Simulation summary

Compound  Space group  System  Functional  Remark  Result
bare monoclinic HfO2 (-111) slab  -  band of the antisymmetric C-H stretch of CH3 bonded to N (the highest in wavenumber of 3 such; 2 modes per cell) at the reacting site after the step SiMe2(NMe2)2 → SiMe2(NMe2)* + NMe2*, 1.3 nm² cell  DFT-PBEsol  such values missed their lab check in r2SCAN+rVV10; the product may have lower forms  harmonic wavenumber (intensity-weighted mean) 3051 cm-1
initially clean TiN(100) with 8.4 O atoms added per nm²  -  recoil ejection of Ti from the surface, kick along the outward normal to the Ti atom, which has 1 Ti-N and 4 Ti-O bonds to the surface and lies 0.25 Å below the highest atom, 0.71 nm² cell at 0 K  r²SCAN molecular dynamics  not checked against measurements; the free atom's calculated spin isn't the real one's; from the kinematics of one elastic head-on hit from behind, so not a sputtering threshold  minimum He ion energy to give the threshold recoil 67.0 eV; minimum Ne ion energy to give the threshold recoil 22.9 eV; minimum Ar ion energy to give the threshold recoil 19.3 eV; minimum Kr ion energy to give the threshold recoil 20.6 eV; minimum Xe ion energy to give the threshold recoil 24.4 eV; minimum electron energy to give the threshold recoil 318 keV
amorphous-phase TiSi2O6  -  one triplet O2 molecule  rev-vdW-DF2 on r²SCAN+rVV10 geometries  not checked against measurements; a learned potential made the glass; the search can miss sites where the gas takes an electron or reacts  solution energy at the lowest site (from the free gas, negative if bound, median over 5 cells) -0.27 eV
a-InZnO (In:Zn = 2:1)  -  O atom (bonded to 2 In and 2 Zn; 3.66 Å from the defect) at interstitial H (charge +1; as a hydroxyl; nearest metals Zn at 2.4 Å, In at 2.5 Å, Zn at 2.5 Å, In at 2.9 Å and Zn at 3.1 Å)  LAK on r²SCAN geometries  such values missed their lab check; a learned potential made the glass  quadrupole coupling C_Q of ¹⁷O 2.15 MHz
4H-SiC  P63mc  Sc on Si's site next to a vacancy of Si, on the quasi-cubic site of Si and the quasi-cubic site of Si, net spin 1 μB at charge 0 and 2 μB at charge -1  DFT-HSE06  the same atoms are lower as another defect; the spin is unsure; may be a broken-symmetry spin state; such values missed their lab check  emission width at 0 K (electron capture at charge 0) 0.35 eV; emission width at 0 K (hole capture at charge -1) 0.41 eV
O diffusion along the bcc W Σ3[1-10](111) STGB  -  -  DFT-PBEsol  the same calculation in r2SCAN missed its lab check  activation energy including any defect formation (along [1-10]) 1.61 eV; activation energy including any defect formation (along [11-2]) 1.61 eV; activation energy in the easiest direction minus the bulk's 1.41 eV; activation energy in the easiest direction minus the bulk's, plus the segregation energy -2.15 eV
rearranged bare-surface C54-TiSi2(001) with 0.6 F atoms per nm² adsorbed  -  reaction 1/2 F2(g) → F(surface), 1.57 nm² cell  rev-vdW-DF2//r²SCAN+rVV10  not checked against measurements; a rebuilt layer, which a real surface needn't reach  mean reaction energy (from zero up to this coverage) -4.41 eV
nitrogen on the oxygen site near the interface of a-HfO2 on a-InGaZn4O7  -  4.0 Å into the amorphous InGaZn4O7 from interface 2, at a site bonded to 1 Ga + 2 Zn  HISS  one site in one model; the glass itself may hold the carrier; not converged with the cell's size; the same calculation in HSE06 missed its lab check  transition level above valence band of amorphous InGaZn4O7 (+2/0) 2.51 eV; transition level above valence band of amorphous InGaZn4O7 (0/-1) 2.70 eV
amorphous oxide with a metal composition of In:Ga:Zn = 1:3:6  -  Zn atom (bonded to 4 O; 2.21 Å from the defect) at an O vacancy (charge +2; the missing O was bonded to 1 In and 3 Zn; nearest metals Zn at 2.2 Å, Zn at 2.2 Å, Zn at 2.3 Å, In at 2.4 Å and Zn at 3.0 Å)  HSE06 on r²SCAN geometries  such values missed their lab check; a learned potential made the glass; includes a lasting rearrangement of the glass  quadrupole coupling C_Q of ⁶⁷Zn 26.6 MHz
amorphous oxide with a metal composition of In:Ga:Zn = 1:4:1  -  Ga atom (bonded to 4 O; 2.54 Å from the defect) at an O vacancy holding two H (charge +2; as one H on metal and a hydroxyl; the missing O was bonded to 3 Ga; nearest metals Ga at 1.5 Å, Zn at 2.9 Å, Ga at 3.0 Å, Ga at 3.0 Å and Ga at 3.0 Å)  DFT-r2SCAN  not checked against measurements; a learned potential made the glass; includes a lasting rearrangement of the glass; without the cell's charged background, about 0.2 eV higher per unit of positive charge; with the core hole its sign may differ  initial-state Ga 1s binding-energy shift (relative to its element's mean in the defect-free film) 0.38 eV; initial-state Ga 1s binding-energy shift (relative to the same atom without the defect) 0.39 eV
the aqueous cleavage of the W-O bond of WO2(OH)-OWO2OH (a cluster model of WO3) by H2O2 (keeping its O-O bond)  -  3 further explicit waters, etchant at 1 mol/L, a path on which the metal first binds the new group  LC-ωPBE-D3(BJ)/SMD//B3LYP-D4  this method missed its lab check; includes the metal's uptake of water; the metal may hold too few waters; forms with a further bridge, which can be much lower, were left out  Gibbs energy of the third intermediate relative to the separated reactants (with the bond whole and a new group other than water on the metal, 25 °C) -52.0 kJ/mol; Gibbs energy of the fourth transition state relative to the separated reactants (H transfer, 25 °C) 3.3 kJ/mol; Gibbs energy of the fourth intermediate relative to the separated reactants (with the bond whole and a new group other than water on the metal, 25 °C) -34.8 kJ/mol; Gibbs energy of the fifth transition state relative to the separated reactants (W-O breaks, 25 °C) -11.4 kJ/mol; Gibbs energy of the product complex relative to the separated reactants (25 °C) -22.9 kJ/mol
shorted capacitor of wurtzite Al0.67Sc0.33N (0001) on Pt(111) and under Nb-ended NbN(111)  -  8 cation planes thick, ordered alloy with zigzag chains of the rarer cation, fcc Pt and rock-salt NbN strained to fit the film, abrupt single-domain model, polarized toward the top interface  TASK on r²SCAN+rVV10 geometries  not checked against measurements; the top electrode is strained by up to 5.0%; a band edge is near the Fermi level in r2SCAN+rVV10, so carriers may spill into the film  out-of-plane electric field in the film (negative if it opposes the polarization) -9.0 MV/cm